First-principles data

Q: What does PBEsol+DMFT give for tetragonal Fe2B in #140 (under an applied pressure of 4 GPa)?
A: The long-time d-shell moment in the paramagnet (maximum over sites) is 0.991 μB, the maximum equal-time d-shell moment is 1.990 μB and the quasiparticle mass enhancement factor m*/m_b is 2.319.

Q: What does PBEsol+DMFT give for Nb3Au in Pm-3n?
A: The long-time d-shell moment in the paramagnet (maximum over sites) is 0.201 μB, the maximum equal-time d-shell moment is 1.757 μB and the quasiparticle mass enhancement factor m*/m_b is 1.164.

Task: estimate the PBEsol+DMFT result for Ca2CuN2 in #12.
Answer: long-time d-shell moment in the paramagnet (maximum over sites) 0.000 μB and maximum equal-time d-shell moment 0.469 μB

Task: estimate the PBEsol+DMFT result for WMoPt2Al4 in #47.
Answer: long-time d-shell moment in the paramagnet (maximum over sites) 0.283 μB, maximum equal-time d-shell moment 1.732 μB and quasiparticle mass enhancement factor m*/m_b 1.088

Task: estimate the PBEsol+DMFT result for CrAl2 in #191.
Answer: long-time d-shell moment in the paramagnet (maximum over sites) 0.646 μB, maximum equal-time d-shell moment 2.126 μB and quasiparticle mass enhancement factor m*/m_b 1.579

Task: estimate the PBEsol+DMFT result for Zr2TiCu in P4/mmm.
Answer: long-time d-shell moment in the paramagnet (maximum over sites) 0.083 μB, maximum equal-time d-shell moment 1.635 μB and quasiparticle mass enhancement factor m*/m_b 1.042

Task: estimate the PBEsol+DMFT result for NbAg4 in I4/m (-2% biaxial strain in the (001) plane).
Answer: long-time d-shell moment in the paramagnet (maximum over sites) 0.737 μB, maximum equal-time d-shell moment 1.987 μB and quasiparticle mass enhancement factor m*/m_b 1.445

Q: What does PBEsol+DMFT give for TaNb3N4 in Cmm2?
A: The long-time d-shell moment in the paramagnet (maximum over sites) is 0.045 μB and the maximum equal-time d-shell moment is 1.569 μB.

Q: What does PBEsol+DMFT give for CoPtCu10 in C2/m?
A: The long-time d-shell moment in the paramagnet (maximum over sites) is 1.485 μB, the maximum equal-time d-shell moment is 1.768 μB and the quasiparticle mass enhancement factor m*/m_b is 4.021.

Task: estimate the PBEsol+DMFT result for Ti2NiAg in #225.
Answer: long-time d-shell moment in the paramagnet (maximum over sites) 0.430 μB, maximum equal-time d-shell moment 1.714 μB and quasiparticle mass enhancement factor m*/m_b 1.440

Task: estimate the PBEsol+DMFT result for Ni2Cu2Al in #139.
Answer: long-time d-shell moment in the paramagnet (maximum over sites) 0.052 μB, maximum equal-time d-shell moment 0.945 μB and quasiparticle mass enhancement factor m*/m_b 1.225

Q: What does PBEsol+DMFT give for MnPdNi2 in #12?
A: The long-time d-shell moment in the paramagnet (maximum over sites) is 3.741 μB and the maximum equal-time d-shell moment is 3.862 μB.

Q: What does PBEsol+DMFT give for Rh2Cu3 in I4/mmm?
A: The long-time d-shell moment in the paramagnet (maximum over sites) is 0.273 μB, the maximum equal-time d-shell moment is 1.230 μB and the quasiparticle mass enhancement factor m*/m_b is 1.302.

Q: What does PBEsol+DMFT give for delafossite PdCoO2 in R-3m (+1.5% uniaxial strain along [0001], other dimensions held)?
A: The long-time d-shell moment in the paramagnet (maximum over sites) is 0.065 μB, the maximum equal-time d-shell moment is 1.040 μB and the quasiparticle mass enhancement factor m*/m_b is 1.250.

Q: What does PBEsol+DMFT give for CoCu5 in #123 (uniaxially strained by +1.5% along [001])?
A: The long-time d-shell moment in the paramagnet (maximum over sites) is 1.172 μB, the maximum equal-time d-shell moment is 1.677 μB and the quasiparticle mass enhancement factor m*/m_b is 3.067.

Task: estimate the PBEsol+DMFT result for L12 ZrRh3.
Answer: long-time d-shell moment in the paramagnet (maximum over sites) 0.082 μB, maximum equal-time d-shell moment 1.250 μB and quasiparticle mass enhancement factor m*/m_b 1.119

Task: estimate the PBEsol+DMFT result for Hf2RhGa in #123.
Answer: long-time d-shell moment in the paramagnet (maximum over sites) 0.067 μB, maximum equal-time d-shell moment 1.247 μB and quasiparticle mass enhancement factor m*/m_b 1.032

Q: What does PBEsol+DMFT give for fluorite-type CoSi2 (+1% equibiaxial strain in (001))?
A: The long-time d-shell moment in the paramagnet (maximum over sites) is 0.055 μB, the maximum equal-time d-shell moment is 1.277 μB and the quasiparticle mass enhancement factor m*/m_b is 1.112.

Task: estimate the PBEsol+DMFT result for TaPd5 in Cmmm (+2.4% biaxial strain in the (010) plane, other dimensions held).
Answer: long-time d-shell moment in the paramagnet (maximum over sites) 0.021 μB, maximum equal-time d-shell moment 0.739 μB and quasiparticle mass enhancement factor m*/m_b 1.025

Task: estimate the PBEsol+DMFT result for BaRh2O6 in #162 (same cell size and shape as CaRh2O6).
Answer: long-time d-shell moment in the paramagnet (maximum over sites) 0.124 μB, maximum equal-time d-shell moment 1.443 μB and quasiparticle mass enhancement factor m*/m_b 1.110

Q: What does PBEsol+DMFT give for CrIrAu2 in #123?
A: The long-time d-shell moment in the paramagnet (maximum over sites) is 3.894 μB and the maximum equal-time d-shell moment is 4.060 μB.

Task: estimate the PBEsol+DMFT result for TiAuZnGa in #47.
Answer: long-time d-shell moment in the paramagnet (maximum over sites) 0.236 μB, maximum equal-time d-shell moment 1.700 μB and quasiparticle mass enhancement factor m*/m_b 1.200

Q: What does PBEsol+DMFT give for SrNbO3 in #74?
A: The long-time d-shell moment in the paramagnet (maximum over sites) is 0.154 μB, the maximum equal-time d-shell moment is 1.495 μB and the quasiparticle mass enhancement factor m*/m_b is 1.218.

Task: estimate the PBEsol+DMFT result for V2Pt3Zn in #123 (uniaxially strained by -0.75% along [001]).
Answer: long-time d-shell moment in the paramagnet (maximum over sites) 0.401 μB, maximum equal-time d-shell moment 1.957 μB and quasiparticle mass enhancement factor m*/m_b 1.374